Simulation summary

Crystal	Case	Functional	Remark	Result
bare Cu(111)	reaction [C4H9S]* + Cu(hfac)2 → hfac* + [C4H9S]Cu(hfac)* (Cu(hfac)2 = bis(hexafluoroacetylacetonato)copper) at a full inhibitor layer of butanethiol (bound by BuSH → C4H9S* + ½ H2; 6.1 per nm²), 1.48 nm² cell, gas at 10 Pa	transition-state theory on r2SCAN+rVV10	not checked against measurements; a higher saddle may lie on the way; a product has no bond to the surface, and might desorb; a surface atom is drawn up, over an unknown barrier; an inhibitor lifts off the surface, over an unknown barrier; from a constrained structure, not a true saddle; includes a rearrangement of the surface; the top may be a constrained point on the way into the layer; with estimated vibrations	common logarithm of the rate coefficient for the reverse process (per second) at 250 °C 1.8
bare W(110)	reaction C4H9S* + H2O → BuSH + OH* at a full inhibitor layer of butanethiol (bound by BuSH → C4H9S* + ½ H2; 6.1 per nm²), 1.48 nm² cell	r2SCAN+rVV10	this method missed its lab check on layers' densities and losses; includes a rearrangement of the surface	activation barrier from the adsorbed state 0.50 eV
pristine Ru(0001)	reaction [C4H9S]* + HfCp2Me2 → Me* + [C4H9S]Hf(C5H5)2Me (HfCp2Me2 = bis(cyclopentadienyl)dimethylhafnium) at a full inhibitor layer of butanethiol (bound by BuSH → C4H9S* + ½ H2; 5.7 per nm²), less one molecule per cell,, lateral cell area: 1.57 nm²	optB88-vdW//r2SCAN+rVV10	not checked against measurements; a higher saddle may lie on the way; from a constrained structure, not a true saddle	ETS relative to the separated reactants 2.33 eV; activation barrier from the adsorbed state 3.23 eV
NH/TiN(111) (1 ML, adsorbed at the next-layer N sites)	reaction N-H* + MoF6 → N-MoF5* + HF, lateral cell area: 0.93 nm²	RPBE//r2SCAN+rVV10	r2SCAN+rVV10 missed its lab check on barriers; crowded by its periodic images; the adsorbed molecule is an ion	activation barrier from the adsorbed state 2.47 eV